compound, space group, case, functional, remark, "vertical PL energy, conduction band electron captured by the defect at q = +3 [eV]", "vertical valence-band-to-defect transition energy, initial charge +3 [eV]"
alpha-Al2O3, R-3c, "interstitial N, net spin 0 μB at charge +3 and 1 μB at charge +2", r2SCAN meta-GGA, the same atoms are lower as another defect; a lower electronic state was found; such energies were too low in their lab check, 1.54, 5.61